Calculated properties

Compound	System	Theory	Remark	Result
second transition state in the aqueous cleavage of the Ge-Ge bond of GeH2(OH)-GeH3 (a cluster model of germanium) by F⁻	3 further explicit waters, etchant at 1 mol/L, associative path; at this point: Ge-Ge breaks	ωB97M-V/SMD//B3LYP-D4	-	Ge-Ge Wiberg bond order (bond to the leaving group) 0.03; intrinsic atomic orbital charge on the central Ge 1.24 e; intrinsic atomic orbital charge on the leaving Ge -0.41 e
first transition state in the aqueous cleavage of the Ge-Ge bond of GeH2(OH)-GeH3 (a cluster model of germanium) by OH⁻	3 further explicit waters, etchant at 1 mol/L, associative path; at this point: Ge-O forms and H transfer	ωB97M-V/SMD//B3LYP-D4	-	Ge-Ge Wiberg bond order (bond to the leaving group) 0.96; intrinsic atomic orbital charge on the central Ge 0.67 e; intrinsic atomic orbital charge on the leaving Ge 0.24 e; Ge-O Wiberg bond order (forming bond) 0.22
first intermediate in the aqueous cleavage of the Ge-Ge bond of Ge(GeH3)F2-GeH3 (a cluster model of germanium) by OH⁻	3 further explicit waters, etchant at 1 mol/L, associative path; at this point: adduct	ωB97M-V/SMD//B3LYP-D4	-	Ge-Ge Wiberg bond order (bond to the leaving group) 0.93; intrinsic atomic orbital charge on the central Ge 0.99 e; intrinsic atomic orbital charge on the leaving Ge 0.24 e; Ge-O Wiberg bond order (new bond) 0.69
the transition state in the aqueous oxidation of the Ge-Ge bond of GeH(GeH3)2-GeH3 (a cluster model of germanium) by H2O2	3 further explicit waters, etchant at 1 mol/L, one-step oxidation; at this point: 2 Ge-O bonds form, Ge-Ge breaks, O-O breaks and 4 H transfers	ωB97M-V/SMD//B3LYP-D4	probably too high, as this functional overestimates saddles with a long O-O bond	Ge-Ge Wiberg bond order (bond to the leaving group) 0.65; intrinsic atomic orbital charge on the central Ge 0.14 e; intrinsic atomic orbital charge on the leaving Ge 0.41 e; Ge-O Wiberg bond order (forming bond) 0.25